With LDA+U, we obtain for NiC2N2Se2 [C2/m, #12] a net magnetization of 0.29 μ_B/atom.

With r2SCAN meta-GGA, we obtain for Zr substituting for Ta in TaNbMo2 [P4/mmm] (1 in 8) a substitution energy E_sub of 0.66 eV.

Calculations on a (110) film of Ir2Co (about 9 Å thick ({100} on the underlying cubic axes)) with WC yield an electronic DOS in a window of about ±0.2 eV centered on the Fermi energy of 1.325 states/eV per atom, a spin polarization near the Fermi level of -14.80 % and a maximum site-projected spin moment of 1.201 Bohr magnetons.

Calculations on Se substituting for Te (next to 2 Cd and 2 Hg) in Cd3HgTe4 [P-4m2] (12.5% Se) with r2SCANh (remark: doubtful: differences from other cells or methods may come from unequal k-meshes, smearings or other settings) yield a calculated widest band gap in the vicinity of the Fermi level of 1.059 eV and a calculated HOMO-LUMO energy gap ΔE_HL of 1.059 eV. Measurements on Cd0.75Hg0.25Te (alloy, F-43m) find an optical gap of 1.15 eV (film, electrodeposited as x = 0.72, annealed at 300 C with Hg loss, optical absorption).

Calculations on Cr_{V} in calcium metavanadate (CaV2O6) [C2/m, #12] (with 8.33% chromium) with TASK yield a net μ_spin per cell of 1 Bohr magnetons and a maximum site-projected spin moment of 1.152 Bohr magnetons.

Calculations on N substituting for O (next to 2 Ti and 1 V) in WTi2VO8 [Cmmm] (1 in 16) with r2SCAN+D3(BJ) (remark: not the ground state) yield a substitution energy E_sub of 3.28 eV.

With r2SCAN meta-GGA, we obtain for InRh4NbMg2 [P4/mmm, #123] a lattice parameter a of 4.369 Å and a c lattice constant of 6.453 Å.

Calculations on V_{Si}⁰ in NbTiY2Si2 [P-4m2, #115] (relative to the pure elements, supercell of 24 atoms) with DFT (PBEsol) yield a formation enthalpy of 3.53 eV.

With r2SCAN+D3(BJ), we obtain for the (110) surface of K3NbSe2Te2 [Fmm2] (16.2 Å film) a surface energy γ of 0.30 J m⁻².

With r2SCAN meta-GGA, we obtain for the (110) surface plane of AuPdYMg [F-43m, #216] (4.8 Å thick layer) a work function of 3.17 eV.

Calculations on a neutral Al-on-Cu antisite (next to 3 Al and 9 Cu) in Ag3Cu2Al3 [P3m1] (32-atom cell) with rMS-RPBEl yield an electronic DOS in a window of about ±0.4 eV centered on the Fermi energy of 0.316 states/eV per atom.

Calculations on ordered Hf3In0.5Al0.5 [P4/mmm, #123] with DFT (PBEsol) yield an electronic DOS in a window of about ±0.4 eV centered on the Fermi energy of 0.796 states/eV per atom.

Calculations on Sb_{Te} in LiNaRb2Te2 [P-4m2, #115] (1 of 8 replaced) with GW (G₀W₀@r2SCAN) (remark: doubtful) yield a calculated widest band gap in the vicinity of the Fermi level of 1.414 eV.

Calculations on Al4GaInSbAs5 [Cm, #8] with PET-OMAD-S (machine-learned potential) yield a formation energy of -0.29 eV atom⁻¹.

Calculations on the (0001) surface of RhNi3 [P63/mmc] (4.1 Å film) with r2SCAN meta-GGA yield an electronic DOS in a window of about ±0.2 eV centered on the Fermi energy of 1.087 states/eV per atom, a spin polarization near the Fermi level of -71.45 % and a maximum site-projected spin moment of 0.981 Bohr magnetons.

With MS2, we obtain for Cu3Co3Fe2 [P-4m2, #115] an electronic DOS in a window of about ±0.4 eV centered on the Fermi energy of 0.570 states/eV per atom, a spin polarization near the Fermi level of -48.09 % and a maximum site-projected spin moment of 2.794 Bohr magnetons.

With r2SCAN+D3(BJ)-ATM, we obtain for LiScIrSb [F-43m] a hole effective mass m_h* harmonically averaged over directions of 0.302 m0.

Calculations on the (11-20) surface of CuAlF6 [R-3] (9.7 Å film) with r2SCAN meta-GGA yield a VBM depth below vacuum of 10.37 eV.

With HSE06 hybrid DFT, we obtain for the (100) surface plane of SnCdRb2Te4 [I-42m, #121] (4.4 Å thick layer) a mean nearest-neighbour distance of 3.024 Å, a film thickness t from the outermost nuclear positions of 2.852 Å and a closest atom–atom distance of 2.770 Å.

Calculations on PtMo12Si3 [Pmmm, #47] with r2SCAN meta-GGA yield a lattice parameter a of 4.911 Å, a cell parameter along the b axis of 4.916 Å and a c lattice constant of 9.832 Å.

Calculations on the (010) surface of MgSiPAs [Cc] (4.1 Å film) with mTASK yield a VBM depth below vacuum of 5.80 eV.

With r2SCAN+D3(BJ), we obtain for V5Se2S2 [C2/m] (remark: doubtful: it includes the strain energy of another functional's geometry) a formation energy of -0.94 eV atom⁻¹.

Calculations on Zr_{Nb}⁰ (site 2 of 2) in CrNb4ZrC6 [P2/m, #10] (24-site supercell) with PBEsol+DMFT (remark: not the ground state) yield a largest local d moment surviving at long times in the paramagnet of 1.386 Bohr magnetons and a largest unscreened (instantaneous) d-shell local moment of 2.281 Bohr magnetons.

With r2SCAN+D3(BJ), we obtain for ordered SnS1.5Te0.5 [Pmc2_1, #26] a cell volume per atom of 25.8 Å³/atom.